Simulation summary

DFT (r2SCAN) run on orthorhombic TiSi2 (#63), Au impurity, rich limits set by the pure elements or spontaneous vacancies, ignoring other compounds (remark: this method missed its lab check) finished: equilibrium activation energy of diffusion by Si vacancies, from its most stable site (Ti-rich) = 1.26 eV, equilibrium activation energy of diffusion by Si vacancies, from its most stable site (Si-rich) = 1.97 eV
PBEsol on r2SCAN geometries run on orthorhombic IrSi (#62), Cd impurity, rich limits set by the pure elements or spontaneous vacancies, ignoring other compounds (remark: the same calculation in r2SCAN missed its lab check; this route is in doubt) finished: equilibrium activation energy of diffusion by Si vacancies, from its most stable site (Ir-rich) = 3.20 eV, equilibrium activation energy of diffusion by Si vacancies, from its most stable site (Si-rich) = 7.14 eV
DFT (r2SCAN) run on hexagonal NbSi2 (#180), Na impurity, rich limits set by the pure elements or spontaneous vacancies, ignoring other compounds (remark: this method missed its lab check) finished: equilibrium activation energy of diffusion by Si vacancies, from its most stable site (Nb-rich) = 2.39 eV, equilibrium activation energy of diffusion by Si vacancies, from its most stable site (Si-rich) = 3.73 eV
DFT (r2SCAN) run on TiSi (Pnma), dissolved Cu, rich limits set by the pure elements or spontaneous vacancies, ignoring other compounds (remark: this method missed its lab check; this route is in doubt) finished: equilibrium activation energy of diffusion by Si vacancies, from its most stable site (Ti-rich) = 4.21 eV, equilibrium activation energy of diffusion by Si vacancies, from its most stable site (Si-rich) = 5.82 eV